With hybrid DFT (HSE06), we obtain for CsRbGe2F6 (space group Pm, #6) (cell parameters taken from CsKGe2F6) a calculated smallest valence-to-conduction band gap at the same k-point of 4.912 eV.
Calculations on Rb2Ca2SbBi (space group P4mm, #99) (uniaxial strain ∥ [100]: +3%) with DFT (r2SCAN) yield a calculated smallest valence-to-conduction band gap at the same k-point of 1.696 eV.